First-principles data

rSCAN run on AgCuCoSn (F-43m, cubic) finished: calculated band gap = 0.00 eV
GLLB-SC run on Ba2ZrPbO6 (P4/mmm, tetragonal), uniaxial ε_[001] = +3%, ε_⊥ = 0 (remark: doubtful) finished: hole effective mass m_h* harmonically averaged over directions = 0.635 m_e
DFT-LDA run on Zn2SSe (P3m1, trigonal), biaxially strained by -1.5% in the (0001) plane finished: ε_s = 9.1
DFT (PBEsol) run on CuGeSeTe (P4/mmm, tetragonal) finished: lowest optical phonon frequency at Γ (imaginary shown as negative) = -149.1 1/cm
DFT (PBE) run on Si5GeP8 (Pm, monoclinic) finished: calculated band gap = 0.00 eV
DFT (PBE) run on Mo4Te3 (R-3m, rhombohedral) finished: mean atomic volume = 20.1 A^3/atom
PET-MAD-S 1.6 (machine-learned potential) run on LiCdPdSn (F-43m, cubic) finished: mean atomic volume = 17.5 A^3/atom
PW91+U run on wurtzite ZnS (P63mc, hexagonal) finished: calculated band gap = 2.52 eV; vs observed: band gap 3.91 eV (2H, 2 K, gap at Gamma)
revTPSS run on Te (Pmma, orthorhombic) (remark: doubtful: it relaxed to a cell whose proportions differ from the given one's by over 8%) finished: density of states within about 0.2 eV of the Fermi energy = 0.524 states/eV per atom, average band velocity magnitude at E_F = 11.37 10⁵ m/s, energy relative to the C2/m phase = 15.87 meV per atom
SevenNet-0 (machine-learned potential) run on Zr3Co3GeSi2 (P-62m, hexagonal) finished: E_form = -0.75 eV/atom
PW91 run on Tl2Te5 (I4/m, tetragonal) finished: calculated band gap = 0.00 eV
DFT-LDA run on SnGeSeTe (R3m, rhombohedral) finished: G_VRH = 30.56 GPa, E_Hill = 74.98 GPa, C11 = 102.7 GPa, C12 = 23.30 GPa, C13 = 29.62 GPa
SevenNet-l3i5 (machine-learned potential) run on ZrNbN2 (P-6m2, hexagonal), biaxially strained by +3% in the (0001) plane finished: lowest optical phonon frequency at Γ (imaginary shown as negative) = 132.6 1/cm
r2SCAN meta-GGA run on Ta2O5 (Cmmm, orthorhombic), uniaxially strained by +0.8% along [100] finished: hole effective mass m_h* harmonically averaged over directions = 2.128 m_e, energy difference ΔE with respect to the unstrained lattice = 0.726 meV per atom, longitudinal stress in uniaxial tension (+) or compression (−) = 2.237 GPa
DFT (PBEsol) run on SrPbTiSnO6 (Pmmm) finished: hole effective mass m_h* harmonically averaged over directions = 0.579 m_e
r2SCAN meta-GGA run on half-Heusler MgAuSn (remark: without LO-TO splitting) finished: ω_max(Γ) = 210 1/cm
MACE-MPA-0 (machine-learned potential) run on Be2MnCo (Fm-3m) finished: lowest optical phonon frequency at Γ (imaginary shown as negative) = 207.3 1/cm
HSE06 hybrid DFT run on Li5PS4Cl2 (Amm2, orthorhombic), uniaxially strained by +0.75% along [010] finished: calculated direct gap E_g,dir = 4.069 eV
DFT-LDA run on AuMn2TiO4 (Pmmm) finished: E_form = -1.49 eV/atom
SevenNet-0 (machine-learned potential) run on HfSnSi2O8 (Immm, orthorhombic) finished: mean atomic volume = 10.2 A^3/atom
r2SCAN meta-GGA run on ZrNb3Si4 (Pm, monoclinic), at a pressure of 2 GPa finished: lattice parameter along the a axis = 5.087 Å, b-axis length = 3.737 Å, unit cell dimension c = 6.608 Å, mass density = 6.375 g/cm³, average nearest-neighbor distance ⟨d_NN⟩ = 2.516 Å, average Nb-site bond length (7 nearest neighbors) = 2.663 Å
PBE+D3 run on defect chalcopyrite CdAl2Te4 (I-4), +2% uniaxial strain along [100], other dimensions held finished: calculated band gap = 1.73 eV
DFT (PBE) run on Ni (Fm-3m, cubic) finished: net spin moment = 0.61 Bohr magnetons per atom; vs observed: saturation moment per atom 0.6 μB (bulk value)
SevenNet-l3i5 (machine-learned potential) run on Ag2PdSiO4 (I-4m2) (remark: without LO-TO splitting) finished: ω_max(Γ) = 993 1/cm
HSE06@PBE run on BaCaHf2O6 (P4/mmm), on the lattice of SrCaHf2O6 finished: calculated band gap = 5.50 eV
r2SCAN meta-GGA run on rock-salt SnTe, biaxially strained by +2% in the (110) plane finished: calculated band gap = 0.00 eV; vs observed: unstrained SnTe (Fm-3m): band gap 0.3 eV (0 K)
vdW-DF-cx run on SrPbTi2O6 (P4/mmm, tetragonal) finished: mean atomic volume = 12.1 A^3/atom
PET-MAD-S 1.6 (machine-learned potential) run on Mg2Hg4S3Te3 (P3m1, trigonal) finished: C44 = 11.89 GPa
DFT (PBEsol) run on LiHgC12 (P6/mmm, hexagonal) (remark: doubtful) finished: unit cell dimension c = 10.56 Å, average Hg-site bond length (12 nearest neighbors) = 3.697 Å
DFT (PBEsol) run on BaZnF4 (Cmc21, orthorhombic), uniaxially strained by +0.5% along [100] finished: ε_s = 13.6
rev-vdW-DF2 run on Cr2AsBr2I (Pmm2) finished: density of states within about 0.2 eV of the Fermi energy = 0.330 states/eV per atom, spin polarisation in the vicinity of the Fermi level = 95.55 %, largest local magnetic moment (spin contribution) = 3.176 Bohr magnetons
DFT (PBEsol) run on BaCaTi2O6 (Amm2, orthorhombic) finished: E_form = -3.22 eV/atom